DFT results

[HSE06] α-quartz BeF2 (space group P3121): electronic contribution to the dielectric constant = 1.78, n = 1.33, birefringence Δn = 0.003, sub-bandgap reflectance = 0.020, optical polarizability = 1.60 Å³ per formula unit; vs observed: BeF2 (phase not stated): refractive index 1.328 (at 589 nm)
[HSE06] ZnO (space group P63mc, No. 186): electronic contribution to the dielectric constant = 3.76, n = 1.94, birefringence Δn = 0.008, sub-bandgap reflectance = 0.102, optical polarizability = 2.70 Å³ per formula unit; vs observed: ZnO (hexagonal, P63mc): size of the birefringence 0.016 (at 589 nm); ZnO (phase not stated): refractive index 1.99 (powder, pigment, direction-averaged); ZnO (wurtzite, P63mc): electronic permittivity 3.7 (298 K)